Simulation summary

- Si(110), with one H on each top Si atom, etch step (*Si)SiF3 + HCl(g) → *SiH + SiClF3(g) (HCl breaking the last Si-Si back bond; once the site has reacted with 2 HF), 1.25 nm² cell: r2SCAN+rVV10 Si-Cl distance at the transition state (a bond that the reaction forms) 2.31 Å, Si-H distance at the transition state (a bond that the reaction forms) 1.90 Å, scissile Cl–H bond length in the transition structure 1.71 Å, TS bond distance of the Si–Si bond cleaved in the reaction 2.55 Å, lower bound on the imaginary frequency of the transition state 904 cm⁻¹
- OH-terminated SiO$_{2}$(101) (α-cristobalite, single silanols, 4.9 OH nm⁻²), etch step (*O)SiF(CH3)2 + HCl(g) → *OH + SiClF(CH3)2(g) (HCl breaking the last Si-O back bond), computational cell spanning 1.63 nm² in the surface plane: r2SCAN+rVV10 Si-Cl distance at the transition state (a bond that the reaction forms) 2.21 Å, O-H distance at the transition state (a bond that the reaction forms) 0.98 Å, scissile Cl–H bond length in the transition structure 2.16 Å, scissile Si–O bond length in the transition structure 2.06 Å
- (2×1) Si$_{0.5}$Ge$_{0.5}$(100) with one chlorine atom chemisorbed on each atom of the surface dimers, etch step (*Ge)2SiCl2 + Cl2(g) → (*Ge)SiCl3 + *GeCl (Cl2 breaking the Si-Ge back bond; once the site has reacted with 1 Cl2), site: Si, initial bonds: Cl 2.03 Å, Cl 2.09 Å, Ge 2.37 Å, Ge 2.43 Å, bond broken: 2.43 Å, cell area: 1.22 nm²: r2SCAN+rVV10 (remark: includes the strain of a crowded layer; one random arrangement of the alloy) Si-Cl distance at the transition state (a bond that the reaction forms) 4.39 Å, Ge-Cl distance at the transition state (a bond that the reaction forms) 2.93 Å, TS bond distance of the Cl–Cl bond cleaved in the reaction 2.07 Å, scissile Si–Ge bond length in the transition structure 2.59 Å
- β-Si$_{3}$N$_{4}$(0001) surface with 6.0 NH$_{2}$ groups and 6.0 NH groups per nm², etch step (*N)2(*NH)Si(SH) + HCl(g) → (*N)2(*NH)SiCl + H2S(g) (HCl replacing SH), computational cell spanning 1.50 nm² in the surface plane: r2SCAN+rVV10 (remark: the saddle may be that of another motion) Si-Cl distance at the transition state (a bond that the reaction forms) 3.48 Å, S-H distance at the transition state (a bond that the reaction forms) 1.41 Å, scissile Cl–H bond length in the transition structure 1.93 Å, scissile Si–S bond length in the transition structure 3.75 Å